[TASK] ScGa3N4 in Cm: theoretical Eg,dir^TASK − Eg,fund^TASK = 0.09 eV
[TASK] GeSi2O6 in Ibam: theoretical Eg,dir^TASK − Eg,fund^TASK = 0.10 eV
[TASK] BaSiN2 in Cmce: theoretical Eg,dir^TASK − Eg,fund^TASK = 0.17 eV
[TASK] BaZnO2 in Cmcm: theoretical Eg,dir^TASK − Eg,fund^TASK = 0.00 eV
[TASK] SrZnAsF in P4/nmm: theoretical Eg,dir^TASK − Eg,fund^TASK = 0.00 eV
[TASK] MgScAlO4 in P2_1/m: theoretical Eg,dir^TASK − Eg,fund^TASK = 0.02 eV
[TASK] SrGaAlSe4 in P4/nbm: theoretical Eg,dir^TASK − Eg,fund^TASK = 0.34 eV
[TASK] HgAl2S4 in Fd-3m: theoretical Eg,dir^TASK − Eg,fund^TASK = 0.00 eV